Computed values

NiCo₂W in P4/mmm, no. 123, -1.2% uniaxial strain along [001]; r2SCAN meta-GGA; Fermi-surface average of v_F 2.441 10⁵ m/s; strain energy E_s 1.445 meV/atom; stress along the uniaxial loading direction (positive for tension) -3.180 GPa
CsAs₄N₃O₆ in P6/mmm, no. 191, +1.8% shear strain between [1-100] and [11-20]; GGA-PBEsol; m_e* 0.44 m_e
Mo₄Cr₇HfV₂Ta₂ in I-42m, no. 121; r2SCAN meta-GGA; heat of formation 0.21 eV/atom
Ba₄O₃ in R-3m, no. 166, at 4 GPa; r2SCAN meta-GGA; dilatation ΔV/V -7.558 %
Hf6CSb in R-3; r²SCAN+SOC (remark: doubtful: it includes the strain energy of another functional's geometry); heat of formation -0.42 eV/atom
NbRuCa₂O₆ in C2/m, no. 12; MACE-MPA-0 (machine-learned potential); heat of formation -2.51 eV/atom
LaLi₂KI₆ in R3, no. 146; HSE06+BSE (remark: doubtful); binding energy of the lowest Q = 0 exciton 1.148 eV; energy of the first bright exciton 3.796 eV; index of refraction n at a wavelength of 589 nm accounting for electron-hole attraction 2.116
ZrNiAs in Cmcm, +1.6% biaxial strain in the (001) plane; r²SCAN+D3(BJ); computed energy band gap 0.00 eV
ordered Si₀.₅Ge₀.₁Sn₀.₄ in R3m, no. 160, +0.5% biaxial strain in the (10-10) plane; r2SCAN meta-GGA; density of states within about 0.2 eV of the Fermi energy 0.019 states/eV per atom; strain energy E_s 0.528 meV/atom; mean in-plane stress (negative in compression) 0.712 GPa
C₁₆H₄Br₄N₄ in P-1, no. 2; HSE06+D3; average volume per atom 14.2 Å3/atom
V2GaB in P63/mmc; HSE06 hybrid DFT (remark: without LO-TO splitting); highest Γ-point phonon frequency 714 cm⁻¹
PbNiLuLi in F-43m, no. 216, +1.5% biaxial strain in the (001) plane, other dimensions held; rev-vdW-DF2 (remark: doubtful: the gap is so narrow that the bands may be inverted); directionally averaged hole effective mass (harmonic mean) 0.214 m_e